When one impact of a neutral 25 eV Ar atom on dimerized Si(100) (2×1) with a single F chemisorbed on every dimer atom (incident along the normal, on a line that passes 1.31 Å from Si 2.5 Å below the top and 0.63 Å from Si 3.9 Å below the top, slab at 0 K) is calculated with r2SCAN+rVV10 on r2SCAN geometries (remark: not checked against measurements; one trajectory, not a mean), the lasting energy change (of the relaxed slab holding the Ar and whatever left it, at rest, over the untouched slab and the free projectile) is 4.90 eV. When one impact of a neutral 15 eV Ar atom on fluorinated monoclinic HfO2(-111), with 18.3 F per nm² (incident along the normal, aimed at a point 0.1 Å from the highest Hf atom, on a line that passes 0.54 Å from F 1.8 Å above the top and 0.10 Å from Hf at the top, slab at 0 K) is calculated with r²SCAN (remark: not checked against measurements; one trajectory, not a mean), the ΔE from the pre-impact slab and free projectile to the relaxed slab and everything that left it, at rest is 1.23 eV. When one impact of a neutral 15 eV He atom on clean W(100) (incident along the normal, on a line that passes 1.81 Å from W at the top and 1.89 Å from W at the top, slab at 0 K) is calculated with r²SCAN (remark: not checked against measurements; one trajectory, not a mean), the lasting energy change (of the relaxed slab holding the He and whatever left it, at rest, over the untouched slab and the free projectile) is 5.74 eV. We ran r²SCAN on one impact of a neutral 5 eV Cl atom on clean Cu(111) (0° off normal, aimed 0.1 Å from the uppermost Cu, initial line of flight 0.10 Å from top Cu and 1.36 Å from Cu at depth 2.1 Å, T$_{sub}$ = 0 K) (remark: not checked against measurements; one trajectory, not a mean) and found that its lasting energy change (of the relaxed slab holding the Cl and whatever left it, at rest, over the untouched slab and the free projectile) is -3.52 eV.